trigonal HfPt3S8 [#164] | rVV10 | formation energy per atom -0.78 eV/atom
LaSbO4 [I41/a] | SevenNet-l3i5+D3(BJ) (machine-learned potential) | formation energy per atom -2.42 eV/atom